| Compound | Method | Magnetic moment [μB per atom] |
|---|---|---|
| lacunar spinel V₄GeS₈ | hybrid DFT (HSE06) | 0.36 |